[r²SCAN+rVV10] TiN(111) covered by 2/3 ML O + 1/3 ML OH, both on the N sites that continue the bulk lattice, surface O atom (bonded to 3 Ti, and to Zn of the adsorbate; 0.1 Å below the adsorbate-free surface's top heavy atom; one of 3 alike) beside the adsorbed product of the step O-H* + ZnEt2 → O-ZnEt* + C2H6, at a coverage of 1.08/nm² (remark: an idealized termination; the product may have lower forms): smallest bonded O–Ti distance = 2.01 angstrom, longest O-Ti bond distance = 2.02 angstrom, substrate–adsorbate bond distance d(O–Zn) = 2.27 angstrom